GeSiCSn (space group No. 156), +1.6% isotropic strain within the (0001) plane by DFT-PBE => strain along the (0001) plane normal -0.475 %
FeIr (space group No. 166), +3% isotropic strain within the (0001) plane by DFT-PBEsol => strain along the (0001) plane normal -1.484 %
Mg4Zn3O7 (space group No. 166), -1.2% isotropic strain within the (0001) plane by DFT-r2SCAN => strain along the (0001) plane normal 0.646 %
ordered CdS0.5Se0.5 (space group No. 166), -0.8% isotropic strain within the (0001) plane by DFT-PBE => strain along the (0001) plane normal 0.716 %
Cr5FeSe3Te3 (space group P3m1), -0.5% biaxial strain in the (0001) plane by DFT-PBEsol => strain along the (0001) plane normal 0.446 %
Cs6OCl4 (space group No. 167), +1% isotropic strain within the (0001) plane by DFT-PBE => strain along the (0001) plane normal -0.541 %